crystal & space group & case & experiment & functional & remark & result \\
\hline
InGaAlSb3 & Imm2 & (100) surface, 4.4 Å film & - & PBE & - & calculated smallest valence-to-conduction band gap at the same k-point 0.950 eV \\
tetragonal BaO₂(001) & - & 10.1 Å thick film & - & PBEsol & - & ionization energy 4.4 eV \\
Zn₂C & P4₂/mnm & - & - & PET-MAD-S 1.6 (machine-learned potential) & - & volume per atom 12 Å^3/atom \\
ZrTiSi₂ & Pmn2₁ & - & - & PBE & - & enthalpy of formation -0.8 eV/atom \\
MnAu₂(110) & I4/mmm & 11.8 Å thick film & - & PBEsol & - & density of states N(E) averaged over approximately EF ± 0.2 eV 0.452 states/eV per atom; near-EF spin polarization -23.82 %; largest local magnetic moment (spin contribution) 3.879 μB \\
GeSi2 & P3m1 & neutral Ge vacancy (next to 4 Ge), 36-atom cell & - & PBE & doubtful & net magnetic moment of the simulation cell (spin only) 0.329 μB; largest local magnetic moment (spin contribution) 0.142 μB \\
PdPtTe₄ & C2/m & - & - & PBE & - & crystal density 8.811 g cm⁻³; average nearest-neighbor distance 2.723 angstrom; cell length a 12.71 angstrom; cell parameter along the b axis 4.092 angstrom; lattice constant c 7.094 angstrom; angle between the a and c axes of the conventional cell 123.9 degrees \\
Ni₂CuInSb & P3m1 & - & - & PBEsol & - & density of states N(E) averaged over approximately EF ± 0.4 eV 0.388 states/eV per atom \\
TiSSe & P63mc & - & - & LDA & - & density of states N(E) averaged over approximately EF ± 0.2 eV 0.295 states/eV per atom \\
TaSiAs(100) & P4/nmm & 5.2 Å thick film & - & PBEsol & - & WF 4.7 eV \\
Ta₂CS(112̄0) & R3̄m & 11.3 Å thick film & - & r²SCAN & - & density of states N(E) averaged over approximately EF ± 0.2 eV 0.455 states/eV per atom \\
YSc₂InN₄ & I4/mmm & hafnium substitutional on scandium, substitution level 1/8 & - & r2SCAN+rVV10 & doubtful: it includes the strain energy of another functional's geometry & energy of substitution 0.3 eV \\
Ga₄As₃N & P4̄3m & - & - & PBE+D3(BJ) & doubtful & density of states N(E) averaged over approximately EF ± 0.4 eV 0.098 states/eV per atom \\
Ni₂Ag₃(100) & C2/m & 3.8 Å thick film & - & PBEsol & - & net magnetic moment μ 0.2 μB per atom \\
CuPt-type InGaAs₂ & - & neutral missing indium atom, cell size N_atoms = 28 & - & r²SCAN & doubtful: the moment doesn't fit the electron count, so bands are partly filled on this k-mesh & net magnetic moment of the simulation cell (spin only) 0.778 μB; largest local magnetic moment (spin contribution) 0.305 μB \\
Ti2Cd & I4/mmm & neutral Cd vacancy, 27-atom cell & - & PBE & - & density of states N(E) averaged over approximately EF ± 0.4 eV 0.840 states/eV per atom \\
RuPtPd₄Bi₆ & R3̄ & - & - & PET-OMat-S (machine-learned potential) & - & bulk modulus K 90 GPa \\
MoSSe & Cm & - & - & PET-OMat-S+D3(BJ) (machine-learned potential) & - & volume per atom 19 Å^3/atom \\
α-GaN(101̄0) & - & 8.4 Å thick film & bulk GaN (wurtzite, P63mc): band gap 3.5 eV (300 K) & HSE06@PBE & - & calculated smallest valence-to-conduction band gap at the same k-point 2.693 eV \\
La₄InSnGe₄ & P4/m & neutral missing lanthanum atom, cell size N_atoms = 30 & - & PBE & - & average outward breathing displacement of the defect's nearest neighbours 0.031 angstrom; maximum change in position of a host atom 0.103 angstrom \\
CuGaO₂ & - & fluorine substitutional on oxygen (site 3 of 4) in a sheet, x_F = 25% & - & MS2 & doubtful & WF 4.9 eV \\
LaY₂LuO₆(112̄0) & P3m1 & 7.4 Å thick film & - & r²SCAN & - & ionization energy 4.4 eV \\
InGa₂AlAs₄ & P4̄m2 & neutral missing indium atom, 64-atom supercell, elemental reference states & - & r²SCAN & - & ΔEf 3.4 eV \\
In4AlAs5 & R3m & - & - & PBEsol & - & bulk modulus K 58 GPa \\